DFT results

formula; symmetry; case; method; median free path ℓ of the phonons that carry heat [nm]; v_median of heat-carrying phonons [km s⁻¹]; median lifetime of heat-carrying phonons [ps]
Ba4Cu3SnO9; Pm-3n; 600 K; DFT (r2SCAN); 11; 2.7; 3.2